Simulation summary

Calculations on the (211) surface of antipolar orthorhombic (Pbca) ZrO2 (long axis a, with water at a chemical potential of -1.5 eV from a free molecule's energy at 0 K, lowest termination found) with r2SCAN+rVV10 (remark: not checked against measurements) yield a water coverage of 4.4 H2O per nm².